## Cu (Fm-3m), N_i–P_Cu defect pair, 108-site supercell, 1.67 Å apart, sharing no host neighbours, N beside 4 Cu
r²SCAN results
distance of the phosphorus atom from its nominal lattice position: 0.56 Å